crystal  system  method  remark  result
In-Zn-O in the amorphous phase (In:Zn at. ratio 1:5)  Zn atom (bonded to 4 O at 1.96 to 2.03 Å), defect-free quenched configuration #5  HSE06 on r²SCAN geometries  such values missed their lab check; a learned potential made the glass; the sign means little, as η is near 1  ⁶⁷Zn quadrupole coupling C_Q (eQV_zz/h) 7.4 MHz
In-Zn-O in the amorphous phase (In:Zn at. ratio 1:2)  Zn atom (bonded to 4 O; 2.97 Å from the defect) at interstitial H (charge +1; as a hydroxyl; nearest metals Zn at 2.5 Å, Zn at 2.6 Å, Zn at 2.6 Å, Zn at 2.7 Å and Zn at 2.9 Å)  HSE06 on r²SCAN geometries  such values missed their lab check; a learned potential made the glass  ⁶⁷Zn quadrupole coupling C_Q (eQV_zz/h) 16.8 MHz
Ga-Zn-O in the amorphous phase (Ga:Zn at. ratio 1:2)  Zn atom (bonded to 4 O at 1.91 to 2.01 Å), defect-free quenched configuration #3  r²SCAN  such values missed their lab check; a learned potential made the glass  ⁶⁷Zn quadrupole coupling C_Q (eQV_zz/h) 12.9 MHz; quadrupolar asymmetry 0.40
non-crystalline In–Ga–Zn oxide with [In]:[Ga]:[Zn] = 2:1:3  Zn atom (bonded to 4 O; 3.12 Å from the defect) at interstitial H (charge +1; as a hydroxyl; nearest metals In at 2.7 Å, In at 2.8 Å, Zn at 2.8 Å, Zn at 2.8 Å and Ga at 3.1 Å)  HSE06 on r²SCAN geometries  such values missed their lab check; a learned potential made the glass; includes a lasting rearrangement of the glass; the sign means little, as η is near 1  ⁶⁷Zn quadrupole coupling C_Q (eQV_zz/h) -22.8 MHz
Ga-Zn-O in the amorphous phase (Ga:Zn at. ratio 1:5)  Zn atom (bonded to 3 O; to 4 O without the defect; 1.49 Å from the defect) at an O vacancy (charge 0; the missing O was bonded to 1 Ga and 2 Zn; nearest metals Ga at 1.5 Å, Zn at 1.5 Å, Zn at 1.8 Å, Ga at 3.1 Å and Zn at 3.2 Å)  HSE06 on r²SCAN geometries  such values missed their lab check; a learned potential made the glass  ⁶⁷Zn quadrupole coupling C_Q (eQV_zz/h) 7.3 MHz
amorphous In-Zn oxide (In:Zn = 1:3)  Zn atom (with a share of the trapped electrons; neighbours O at 1.97, 2.04 and 2.36 Å; nearest metal Zn at 2.51 Å; 1.59 Å from the defect) at an O vacancy with one H 2.2 Å away (charge -1; as H on metal; the missing O was bonded to 1 In and 3 Zn; the metals nearest to the vacant site are Zn at 1.6 Å, In at 1.9 Å, Zn at 2.1 Å, Zn at 2.2 Å and Zn at 3.2 Å)  HSE06 on r²SCAN geometries  such values missed their lab check; a learned potential made the glass; the structure isn't a minimum in HSE06; it may ionize in a larger cell; metals trap two of the electrons, and in HSE06 such forms are almost never as stable as charge +1  ⁶⁷Zn quadrupole coupling C_Q (eQV_zz/h) 26.8 MHz; quadrupolar asymmetry 0.67
Ga-Zn-O in the amorphous phase (Ga:Zn at. ratio 2:1)  Zn atom (bonded to 4 O; 3.91 Å from the defect) at an O vacancy holding one H (charge +1; as H on metal; the missing O was bonded to 2 Ga and 1 Zn; nearest metals Ga at 2.1 Å, Zn at 2.4 Å, Ga at 2.5 Å, Ga at 2.6 Å and Zn at 3.2 Å)  LAK on r²SCAN geometries  such values missed their lab check; a learned potential made the glass  ⁶⁷Zn quadrupole coupling C_Q (eQV_zz/h) 23.9 MHz
non-crystalline In–Ga–Zn oxide with [In]:[Ga]:[Zn] = 1:3:6  Zn atom (bonded to 4 O; 3.90 Å from the defect) at interstitial H (charge +1; as a hydroxyl; nearest metals Ga at 2.4 Å, Zn at 2.6 Å, Zn at 2.6 Å, Ga at 2.8 Å and Zn at 3.1 Å)  HSE06 on r²SCAN geometries  such values missed their lab check; a learned potential made the glass  ⁶⁷Zn quadrupole coupling C_Q (eQV_zz/h) 24.5 MHz